Computed values

PBE predicts that BaO3Ta (Pm-3m, no. 221) has a Poisson's ratio (Hill average) of 0.275, a longitudinal speed of sound in a polycrystal of 5.897 km/s, a transverse speed of sound in a polycrystal of 3.284 km/s and an elastic Debye temperature of 452.5 K.
Measurements on SrTiO3 (Pm-3m) find a Poisson's ratio of 0.24, a longitudinal speed of sound of 8.029 km/s (perovskite, 298 K, Hill average of single-crystal elastic constants, ultrasonic pulse), a transverse speed of sound of 4.77 km/s (perovskite, isotropic aggregate value) and a Debye temperature of 689.6 K (perovskite, cubic, 298 K, from elastic constants, Hill average of single-crystal constants, ultrasonic pulse). PBEsol gives cubic SrTiO3 (Pm-3m) a Poisson's ratio (Hill average) of 0.238, a longitudinal speed of sound in a polycrystal of 8.137 km/s, a transverse speed of sound in a polycrystal of 4.773 km/s and an elastic Debye temperature of 691.5 K.